Computed values

DFT (PBEsol) gives a neutral molybdenum-on-aluminum antisite defect (Mo_Al) (site 6 of 6) in Ti2NbMoAl12 (space group Pmmm) (32-atom cell) a mean radial displacement of the defect's first coordination shell (positive outward) of -0.033 Å and a maximum displacement of a host atom from its unrelaxed position of 0.092 Å. PBE+D3(BJ) predicts that a neutral Mo vacancy (next to 6 S) in WMoS2Te2 (space group P3m1) (36-atom cell) has a mean radial displacement of the defect's first coordination shell (positive outward) of 0.185 Å and a maximum displacement of a host atom from its unrelaxed position of 0.375 Å. DFT (PBE) predicts that a neutral nickel-on-titanium antisite defect (Ni_Ti) in NiTi2 (space group Fm-3m) (24-atom cell) has a mean radial displacement of the defect's first coordination shell (positive outward) of 0.116 Å and a maximum displacement of a host atom from its unrelaxed position of 0.225 Å. DFT (PBE) gives a neutral zinc-on-cadmium antisite defect (Zn_Cd) in ordered Mg0.25Cd0.25Zn0.5S (space group P3m1) (32-atom cell) a mean radial displacement of the defect's first coordination shell (positive outward) of -0.151 Å and a maximum displacement of a host atom from its unrelaxed position of 0.169 Å. DFT (PBEsol) gives the neutral hafnium vacancy (V_Hf) (site 1 of 2) in ordered Hf0.5Zr0.25Ti0.25O2 (space group Pm) (24-atom cell) a mean radial displacement of the defect's first coordination shell (positive outward) of 0.158 Å and a maximum displacement of a host atom from its unrelaxed position of 0.393 Å. PBE+D3(BJ) gives the neutral molybdenum vacancy (V_Mo) in ordered W0.75Mo0.25S2 (space group P-6m2) (48-atom cell) a mean radial displacement of the defect's first coordination shell (positive outward) of -0.015 Å and a maximum displacement of a host atom from its unrelaxed position of 0.028 Å. DFT (PBEsol) gives a neutral Pt vacancy (5-fold site) in YPt2Si2 (space group P4/nmm) (30-atom cell) a mean radial displacement of the defect's first coordination shell (positive outward) of -0.270 Å and a maximum displacement of a host atom from its unrelaxed position of 0.302 Å. DFT (PBE) predicts that a neutral aluminum-on-cadmium antisite defect (Al_Cd) in spinel CdAl2O4 (28-atom cell) has a mean radial displacement of the defect's first coordination shell (positive outward) of -0.270 Å and a maximum displacement of a host atom from its unrelaxed position of 0.276 Å. DFT (PBEsol) gives the neutral scandium vacancy (V_Sc) (site 2 of 2) in YSc2In2N5 (space group Cm) (30-atom cell) a mean radial displacement of the defect's first coordination shell (positive outward) of 0.176 Å and a maximum displacement of a host atom from its unrelaxed position of 0.228 Å. DFT (PBE) predicts that a neutral Sn vacancy in ScLiSn (space group F-43m) (24-atom cell) has a mean radial displacement of the defect's first coordination shell (positive outward) of -0.262 Å and a maximum displacement of a host atom from its unrelaxed position of 0.262 Å. rev-vdW-DF2 gives a neutral selenium-on-tellurium antisite defect (Se_Te) in MoSeTe (space group P-6m2) (under -0.75% of biaxial strain in the (0001) plane, 24-atom cell) a mean radial displacement of the defect's first coordination shell (positive outward) of -0.033 Å and a maximum displacement of a host atom from its unrelaxed position of 0.033 Å. DFT (PBE) gives the neutral nitrogen vacancy (V_N) (site 2 of 2) in β-Ge3N4 (28-atom cell) a mean radial displacement of the defect's first coordination shell (positive outward) of -0.101 Å and a maximum displacement of a host atom from its unrelaxed position of 0.102 Å. DFT (PBEsol) predicts that the neutral aluminum vacancy (V_Al) (site 2 of 2) in InGaAlN3 (space group P3m1) (36-atom cell) has a mean radial displacement of the defect's first coordination shell (positive outward) of 0.362 Å and a maximum displacement of a host atom from its unrelaxed position of 0.488 Å. DFT (PBE) gives a neutral Ga vacancy (site 5 of 5) in Ga5Al2P2As5 (space group Cm) (42-atom cell) a mean radial displacement of the defect's first coordination shell (positive outward) of -0.077 Å and a maximum displacement of a host atom from its unrelaxed position of 0.273 Å. DFT (PBE) predicts that a neutral titanium-on-zirconium antisite defect (Ti_Zr) in ordered Zr0.25Ti0.75Si0.75Ge0.25 (space group Pm) (32-atom cell) has a mean radial displacement of the defect's first coordination shell (positive outward) of -0.049 Å and a maximum displacement of a host atom from its unrelaxed position of 0.070 Å. DFT (PBE) predicts that the neutral oxygen vacancy (V_O) (site 2 of 3) in β-Y2Si2O7 (space group C2/m) (33-atom cell) has a mean radial displacement of the defect's first coordination shell (positive outward) of -0.297 Å and a maximum displacement of a host atom from its unrelaxed position of 0.298 Å. DFT (PBE) predicts that the neutral silicon vacancy (V_Si) in wurtzite SiC (36-atom cell) has a mean radial displacement of the defect's first coordination shell (positive outward) of 0.188 Å and a maximum displacement of a host atom from its unrelaxed position of 0.201 Å. PBE+D3(BJ) gives the neutral selenium vacancy (V_Se) (site 4 of 4) in ordered W0.75Mo0.25SSe (space group P1) (24-atom cell) a mean radial displacement of the defect's first coordination shell (positive outward) of -0.067 Å and a maximum displacement of a host atom from its unrelaxed position of 0.109 Å. DFT (PBE) gives the neutral oxygen vacancy (V_O) (6-fold site) in ordered Ba0.5Sr0.5TiO3 (space group R3m) (30-atom cell) (remark: doubtful: the result may have an error that comes from the set-up or the analysis) a mean radial displacement of the defect's first coordination shell (positive outward) of 0.261 Å. PBE+D3(BJ) predicts that the neutral indium vacancy (V_In) (site 1 of 3) in ordered In0.75Ga0.25Se (space group P3m1) (32-atom cell) has a mean radial displacement of the defect's first coordination shell (positive outward) of -0.770 Å and a maximum displacement of a host atom from its unrelaxed position of 1.359 Å. DFT (PBEsol) gives a neutral aluminum-on-platinum antisite defect (Al_Pt) in Mo6PtAl (space group Pm-3) (32-atom cell) a mean radial displacement of the defect's first coordination shell (positive outward) of -0.007 Å and a maximum displacement of a host atom from its unrelaxed position of 0.007 Å. rev-vdW-DF2 predicts that a neutral selenium-on-molybdenum antisite defect (Se_Mo) in ordered W0.5Mo0.5Se1.5Te0.5 (space group P3m1) (24-atom cell) has a mean radial displacement of the defect's first coordination shell (positive outward) of 0.107 Å and a maximum displacement of a host atom from its unrelaxed position of 0.239 Å. DFT (PBE) predicts that the neutral nitrogen vacancy (V_N) in Al3N2P (space group Imm2) (30-atom cell) has a mean radial displacement of the defect's first coordination shell (positive outward) of 0.015 Å and a maximum displacement of a host atom from its unrelaxed position of 0.197 Å. DFT (PBE) gives a neutral Hf vacancy (site 1 of 2) in Hf2ZrTiN4 (space group Pmm2) (32-atom cell) a mean radial displacement of the defect's first coordination shell (positive outward) of 0.087 Å and a maximum displacement of a host atom from its unrelaxed position of 0.101 Å.